monoclinic Al2KNaSe4 [C2] by r2SCAN+rVV10 → calculated band gap 3.26 eV
tetragonal H2IrY2 [I4/mmm] by r²SCAN → ΔE_f -0.81 eV per atom
orthorhombic C2FeHf [Amm2] by r²SCAN → ΔE_f -0.15 eV per atom
rhombohedral F3PbTl [R3c] by HSE → optical dielectric constant 3.08, minimum optical vibrational frequency 40 cm-1, maximum vibrational wavenumber 377 cm-1
tetragonal Mo2Ti [I4/mmm] by r2SCAN+D4 → ΔE_f -0.14 eV per atom
Ba3Mn2Cd4Sb6 [I4/mmm] by r2SCAN+rVV10 → volume 29.5 A^3/atom
KInS2 [I-42d] by r²SCAN → net spin moment 0.00 μ_B/atom
orthorhombic AuCs [Pnma] by HSE → calculated band gap 0.85 eV [expt.: AuCs (CsCl type, Pm-3m): optical gap 2.6 eV (298 K)]